First-principles data

compound	method	remark	result
cubic Li₂AgSb(110)/monoclinic SrAl₄O₇(001) interface	r2SCAN+rVV10	-	work of separation 1.40 J/m²; shortest interfacial contact distance 1.77 Å; interfacial dipole -0.24 eV
perovskite GdScO₃(001)/hexagonal Si₃N₄(101̄0) interface	r2SCAN+rVV10	-	work of separation 2.18 J/m²; shortest interfacial contact distance 1.68 Å; interfacial dipole -2.80 eV
Rh(001) on Al2O3(0001) (corundum structure)	r2SCAN+rVV10	this method failed a lab check: a work of adhesion's change between two substrates	work of separation 1.41 J/m²; adhesion energy Wad (capped at twice the metal's surface energy) 1.41 J/m²; equilibrium contact angle 123 degrees
δ-Ni₂Si(100)/rhombohedral LiPb(011̄2) interface	r2SCAN+rVV10	-	work of separation 2.08 J/m²; shortest interfacial contact distance 2.42 Å; ΔΦ (Ni₂Si relative to LiPb) 0.76 eV
R-3c InF3(10-14) on Fddd RuAl2(101)	r2SCAN+rVV10	-	work of separation 2.08 J/m²; shortest interfacial contact distance 1.75 Å; interfacial dipole 2.72 eV
cubic HfO₂(110)/rhombohedral BaTiO₃(112̄0) interface	r2SCAN+rVV10	-	work of separation 1.88 J/m²; shortest interfacial contact distance 1.88 Å; interfacial dipole 0.46 eV
Fm-3m PbSe(100) on I-42d CuPN2(101)	r2SCAN+rVV10	-	work of separation 1.21 J/m²; shortest interfacial contact distance 2.25 Å; interfacial dipole -0.21 eV
orthorhombic YF₃(010)/cubic LuNiSb(110) interface	r2SCAN+rVV10	-	work of separation 0.82 J/m²; shortest interfacial contact distance 2.18 Å; interfacial dipole -0.20 eV
monoclinic Pt₅Se₄(001)/orthorhombic PtGe₂(101) interface	r2SCAN+rVV10	-	work of separation 1.38 J/m²; shortest interfacial contact distance 2.49 Å; ΔΦ (Pt₅Se₄ relative to PtGe₂) 0.56 eV
monoclinic Ta₂O₅(100)/hexagonal InGaO₃(0001) interface	r2SCAN+rVV10	-	work of separation 1.41 J/m²; shortest interfacial contact distance 1.81 Å; interfacial dipole 1.12 eV
orthorhombic MgGeN₂(100)/NaCl-type NaH(100) interface	r2SCAN+rVV10	-	work of separation 1.09 J/m²; shortest interfacial contact distance 1.61 Å; interfacial dipole 2.11 eV
cubic NbRuSb(110)/cubic BeSe(110) interface	r2SCAN+rVV10	-	work of separation 1.04 J/m²; shortest interfacial contact distance 2.41 Å; interfacial dipole -0.53 eV